DFT results

crystal, symmetry, theory, remark, depth of the n-type pinning level below EC [eV]
monoclinic BiLaO4, "C2/c, no. 15", r2SCAN with HSE06 band edges, -, -0.17
orthorhombic H2O2PRb, "Pnma, no. 62", r2SCAN with HSE06 band edges, only lower bounds, 2.57
NaPr(SeO4)2, P-1, r2SCAN with HSE06 band edges, only lower bounds, 2.05
rhombohedral CdK2O6Se2, "R-3m, no. 166", r2SCAN with HSE06 band edges, -, 2.15
argyrodite-type Ag7S6Ta, "Pc, no. 7", r2SCAN with HSE06 band edges, -, 0.43
WOBr4, I4, r2SCAN+rVV10 with HSE06 band edges, -, -1.40
triclinic Ag10O13Si4, "P-1, no. 2", r2SCAN with HSE06 band edges, -, 0.18
orthorhombic Al2S4Sr, "Fddd, no. 70", r2SCAN with HSE06 band edges, -, 0.71
tetragonal Al2BiSe4, "P4/nnc, no. 126", r2SCAN+rVV10 with HSE06 band edges, -, 0.59
triclinic AsIn3Se6, "P-1, no. 2", r2SCAN+rVV10 with HSE06 band edges, -, 0.23
monoclinic Bi2O6Te, "P21/c, no. 14", r2SCAN with HSE06 band edges, -, 2.13
orthorhombic ordered Hg0.75Cd0.25S, "Pmn21, no. 31", r2SCAN+rVV10 with HSE06 band edges, -, -0.74
orthorhombic LiO3Ta, "Pnma, no. 62", r2SCAN with HSE06 band edges, -, -0.25
AgMgGaF6, P-31c, r2SCAN with HSE06 band edges, only lower bounds, 1.99
monoclinic Cd3O2S, "Cc, no. 9", r2SCAN with HSE06 band edges, -, -2.17
C4H6N8S2, P21/c, r2SCAN+rVV10 with HSE06 band edges, -, 1.35
monoclinic CaO2, "C2/c, no. 15", r2SCAN with HSE06 band edges, only lower bounds, 2.72
rhombohedral LaO12Sb5, "R-3m, no. 166", r2SCAN with HSE06 band edges, -, 0.71
Na2Li(NH2)3, P42/m, r2SCAN with HSE06 band edges, only lower bounds, 0.26
monoclinic In6S7, "P21/m, no. 11", r2SCAN with HSE06 band edges, -, 0.62
triclinic AlO4V, "P-1, no. 2", r2SCAN with HSE06 band edges, only lower bounds, 0.42
Sc2W3O12, Pbcn, r2SCAN with HSE06 band edges, -, 0.73
hexagonal AgLa3Se7Si, "P63, no. 173", r2SCAN with HSE06 band edges, -, 0.70
orthorhombic LuMoNa2O8P, "Ibca, no. 73", r2SCAN with HSE06 band edges, only lower bounds, 1.07
NaBS2, R-3c, r2SCAN with HSE06 band edges, -, 1.30
monoclinic F7SrTa, "P21/m, no. 11", r2SCAN with HSE06 band edges, only lower bounds, 0.43
orthorhombic Ge2S3, "Pnma, no. 62", r2SCAN+rVV10 with HSE06 band edges, -, -0.44
orthorhombic MoO3, "Pna21, no. 33", r2SCAN with HSE06 band edges, -, -0.51
BaSn(PO4)2, C2/m, r2SCAN with HSE06 band edges, only lower bounds, 1.10
orthorhombic AgSe2Y, "P212121, no. 19", r2SCAN with HSE06 band edges, -, 1.14
orpiment (As2S3), "P21/c, no. 14", r2SCAN+rVV10 with HSE06 band edges, -, 0.35
monoclinic BiInS2Te, "P21/m, no. 11", r2SCAN+rVV10 with HSE06 band edges, -, 0.16